First-principles data

Compound, Case, Method, Remark, Result
a-HfO2 with a surface OH coverage of 6.7 per nm², "reaction O-H* + GaMe3 → O-GaMe2* + CH4 (GaMe3 = trimethylgallium) at a full inhibitor layer of aniline (bound by aniline + OH* → C6H6N* + H2O; 4.2 per nm²), 1.19 nm² supercell, gas pressure 10 Pa", transition-state theory on HSE06-D3(BJ)//r2SCAN+rVV10, not checked against measurements; one patch of a glass that a learned potential made; with estimated vibrations, "log10 of net reaction events per site per second at 150 °C, disregarding competing reactions -14.0; log10 of net reaction events per site per second at 250 °C, disregarding competing reactions -12.1; log10 of net reaction events per site per second at 350 °C, disregarding competing reactions -10.8"
bare Cu(100) slab, "reaction [C4H9S]* + HfCl4 → Cl* + [C4H9S]HfCl3 at a full inhibitor layer of butanethiol (bound by BuSH → C4H9S* + ½ H2; 5.9 per nm²), 1.01 nm² supercell, gas pressure 10 Pa", transition-state theory on rev-vdW-DF2//r2SCAN+rVV10, "not checked against measurements; a higher saddle may lie on the way; from a constrained structure, not a true saddle; the true top may be higher; with estimated vibrations", "log10 of net reaction events per site per second at 150 °C, disregarding competing reactions -25.8; log10 of net reaction events per site per second at 250 °C, disregarding competing reactions -20.8; log10 of net reaction events per site per second at 350 °C, disregarding competing reactions -17.4"
bare TiN(100), "reaction [C2H6N]* + Mo(cht)(CO)3 → [C2H6N]Mo(cht)(CO)2* + CO (Mo(cht)(CO)3 = tricarbonyl(cycloheptatriene)molybdenum) at a full inhibitor layer of bis(dimethylamino)dimethylsilane (bound by SiMe2(NMe2)2 → SiC4H12N* + C2H6N*; 1.1 per nm²), less one molecule per cell,, 1.78 nm² cell, gas at 10 Pa", transition-state theory on rev-vdW-DF2//r2SCAN+rVV10, not checked against measurements; a spectator ligand has slipped on or left its metal; an unconfirmed saddle; other bonds change too; with estimated vibrations, "log10 of net reaction events per site per second at 150 °C, disregarding competing reactions -18.7; log10 of net reaction events per site per second at 250 °C, disregarding competing reactions -13.3; log10 of net reaction events per site per second at 350 °C, disregarding competing reactions -11.6"
bare Ru(0001), "reaction [C6H5FN]* + Ru(tmm)(CO)3 → [C6H5FN]Ru(tmm)(CO)2* + CO (Ru(tmm)(CO)3 = tricarbonyl(trimethylenemethane)ruthenium) at a full inhibitor layer of FC6H4NH2 (bound by FC6H4NH2 → C6H5NF* + ½ H2; 2.5 per nm²), 1.57 nm² cell, gas at 10 Pa", transition-state theory on r2SCAN+rVV10, not checked against measurements; an unconfirmed saddle; with estimated vibrations, "log10 of net reaction events per site per second at 150 °C, disregarding competing reactions -11.7; log10 of net reaction events per site per second at 250 °C, disregarding competing reactions -9.7; log10 of net reaction events per site per second at 350 °C, disregarding competing reactions -8.3"
bare W(110) slab, "reaction Hf(MeCp)2Me2 → Hf(MeCp)Me2* + MeCp* (Hf(MeCp)2Me2 = dimethylbis(methylcyclopentadienyl)hafnium) at a full inhibitor layer of acetic acid (bound by AcOH → C2H3O2* + ½ H2; 7.4 per nm²), 1.48 nm² supercell, gas pressure 10 Pa", transition-state theory on optB88-vdW//r2SCAN+rVV10, "not checked against measurements; a surface atom is drawn up, over an unknown barrier; from a constrained structure, not a true saddle; its electronic state is in doubt; the final products' energy is unknown; the inhibitors move aside, over an unknown barrier; with estimated vibrations", "log10 of net reaction events per site per second at 150 °C, disregarding competing reactions -104.2; log10 of net reaction events per site per second at 250 °C, disregarding competing reactions -84.9; log10 of net reaction events per site per second at 350 °C, disregarding competing reactions -71.8"
a-SiO2 with a surface OH coverage of 4.1 per nm², "reaction O-H* + Ni(dmap)2 → O-Ni(dmap)* + Hdmap (Ni(dmap)2 = bis(1-dimethylamino-2-propoxo)nickel) at a full inhibitor layer of (dimethylamino)trimethylsilane (bound by SiMe3(NMe2) + H* → SiC3H9* + C2H7N; 2.8 per nm²), 1.45 nm² supercell, gas pressure 10 Pa", transition-state theory on optB88-vdW//r2SCAN+rVV10, "not checked against measurements; crowded by its periodic images; from a constrained structure, not a true saddle; its electronic state is in doubt; one patch of a glass that a learned potential made; the final products' energy is unknown; the slab has a lower form; with estimated vibrations", "log10 of net reaction events per site per second at 150 °C, disregarding competing reactions -35.1; log10 of net reaction events per site per second at 250 °C, disregarding competing reactions -29.3; log10 of net reaction events per site per second at 350 °C, disregarding competing reactions -25.3"
"OH/H-terminated Si0.5Ge0.5(100) (Si-OH and Ge-H on every dimer, alternating from side to side along the row)", "reaction Ge-H* + MoOCl4 → Ge-MoOCl3* + HCl, 1.22 nm² supercell, gas pressure 10 Pa", transition-state theory on rev-vdW-DF2//r2SCAN+rVV10, this method missed its lab check on sticking probabilities; an electron probably moves on adsorption; one random arrangement of the alloy; with estimated vibrations, "log10 of net reaction events per site per second at 150 °C, disregarding competing reactions 2.2; log10 of net reaction events per site per second at 250 °C, disregarding competing reactions 3.9; log10 of net reaction events per site per second at 350 °C, disregarding competing reactions 4.0; log10 of net reaction events per site per second at 450 °C, disregarding competing reactions 3.9"
amorphous Al2O3 with 7.2 OH per nm², "reaction C4H10O3P* + H2O → BuPO3H2 + OH* at a full inhibitor layer of butylphosphonic acid (bound by BuPO3H2 + OH* → PC4H10O3* + H2O; 5.4 per nm²), 1.11 nm² cell, gas at 10 Pa", transition-state theory on optB88-vdW//r2SCAN+rVV10, r2SCAN+rVV10 missed its lab check on layers' densities and losses; an upper limit; one patch of a glass that a learned potential made; other bonds change too; the loss may only thin the layer; the reference surface relaxed to a lower form; the slab has a lower form, "log10 of net reaction events per site per second at 150 °C, disregarding competing reactions -9.8; log10 of net reaction events per site per second at 250 °C, disregarding competing reactions -6.4; log10 of net reaction events per site per second at 350 °C, disregarding competing reactions -4.7; log10 of net reaction events per site per second at 450 °C, disregarding competing reactions -4.0"
bare Pt(111), "reaction Hf(NMe2)4 → Hf(NMe2)3* + NMe2* (Hf(NMe2)4 = tetrakis(dimethylamido)hafnium) at a full inhibitor layer of butanal (bound by butanal → C4H7O* + ½ H2; 5.4 per nm²), less one molecule per cell,, 1.67 nm² cell, gas at 10 Pa", transition-state theory on optB88-vdW//r2SCAN+rVV10, "not checked against measurements; from a constrained structure, not a true saddle; the final products' energy is unknown; the reference layer relaxed to a lower form; with estimated vibrations", "log10 of net reaction events per site per second at 150 °C, disregarding competing reactions -30.0; log10 of net reaction events per site per second at 250 °C, disregarding competing reactions -25.7; log10 of net reaction events per site per second at 350 °C, disregarding competing reactions -22.7"
amorphous InGaZnO4 with 6.9 OH per nm², "reaction O-H* + MoF6 → O-MoF5* + HF (with that O pulled off the surface in the product's settled form), 1.16 nm² cell, gas at 10 Pa", transition-state theory on ωB97M-V//r2SCAN+rVV10, "r2SCAN+rVV10 missed its lab check on sticking probabilities; a lower, reacted state exists; includes a rearrangement of the surface; one patch of a glass that a learned potential made; other bonds change too; the slab has a lower form; with estimated vibrations", "log10 of net reaction events per site per second at 150 °C, disregarding competing reactions 0.3; log10 of net reaction events per site per second at 250 °C, disregarding competing reactions 3.0; log10 of net reaction events per site per second at 350 °C, disregarding competing reactions 4.0; log10 of net reaction events per site per second at 450 °C, disregarding competing reactions 4.1"
"Si(100)-(2×1), with one H on each dimer atom, carrying the product of Si-H* + Ru(cymene)(chd) → Si-Ru(cymene)(chd·H)*", "reaction Ru(cymene)(chd·H)* + H2 → RuH(cymene)* + chd·H2, 1.18 nm² supercell, gas pressure 10 Pa", transition-state theory on rev-vdW-DF2//r2SCAN+rVV10, not checked against measurements; a lower path may exist; the precursor's own reaction is doubtful; the saddle may be that of another motion, "log10 of net reaction events per site per second at 150 °C, disregarding competing reactions -6.9; log10 of net reaction events per site per second at 250 °C, disregarding competing reactions -4.6; log10 of net reaction events per site per second at 350 °C, disregarding competing reactions -3.0; log10 of net reaction events per site per second at 450 °C, disregarding competing reactions -1.9"
hydroxylated (0001) face of hexagonal wurtzite ZnO with OH in bridging positions at 5.6 groups per nm², "reaction O-H* + Ru(EtCp)2 → O-Ru(EtCp)* + EtCpH (Ru(EtCp)2 = bis(ethylcyclopentadienyl)ruthenium), 1.08 nm² supercell, gas pressure 10 Pa", transition-state theory on rev-vdW-DF2//r2SCAN+rVV10, this method missed its lab check on sticking probabilities; a higher saddle may lie on the way; the polar slab has an unscreened field, "log10 of net reaction events per site per second at 150 °C, disregarding competing reactions -12.7; log10 of net reaction events per site per second at 250 °C, disregarding competing reactions -10.4; log10 of net reaction events per site per second at 350 °C, disregarding competing reactions -9.0; log10 of net reaction events per site per second at 450 °C, disregarding competing reactions -7.9"